rev-vdW-DF2 gives the reaction Ru(Cp)* + O* → Ru(cyclo[CCHCHCHCH])* + OH* on Ru(10-11) (remark: this method puts whole depositions too far uphill) a ΔE_rxn (species adsorbed separately) of 0.44 eV.
RPBE//rev-vdW-DF2 predicts that NH2N(a) → NH2(a) + N(a) on the Mo(111) facet (remark: not checked against measurements) has a ΔE_rxn (species adsorbed separately) of -2.08 eV.
RPBE//rev-vdW-DF2 predicts that Al(C2H5)* → Al* + C2H5* on the Al/Rh-terminated RhAl(110) surface (remark: this method puts whole depositions too far uphill) has a ΔE_rxn (species adsorbed separately) of 1.27 eV.
HSE06-D3(BJ)//r2SCAN+rVV10 predicts that the reaction O-SiHCl2* + NH2 → O-SiCl2* + NH3 (hydrogen abstraction by a radical; following O-H* + SiHCl3 → O-SiHCl2* + HCl; the grafted Si is bonded to one O of the surface) on α-cristobalite SiO2(101) at a hydroxyl coverage of 4.9 nm⁻² (one OH per silanol Si) (calculated in a cell of 1.63 square nanometers) (remark: not checked against measurements) has a reaction energy with reactants and products at infinite separation of -0.82 eV, a reaction energy from isolated reactants to adsorbed products (before desorption) of -0.91 eV and a desorption energy E_des of the gaseous product of 0.09 eV.
r2SCAN+rVV10//rev-vdW-DF2 gives the formation of PH* and H* from PH2* on the Mo/N-terminated β-Mo2N(001) slab (remark: not checked against measurements; the program warned about an electronic state) a ΔE_rxn (species adsorbed separately) of -1.17 eV.
optB88-vdW//rev-vdW-DF2 gives the reaction CF3C(O)CC(O)CF2O* → CF2C(O)CC(CF3)O* + O* on Cu(111) (remark: not checked against measurements) a ΔE_rxn (species adsorbed separately) of 1.20 eV.